When the neutral point defect V_{Rb} (6-fold site) in rhombohedral Br6CaRb4 (R-3c) (44-atom host supercell) is calculated with LDA, the net spin moment of the cell is 0.906 μB and the largest spin moment on one atom is 0.090 μB.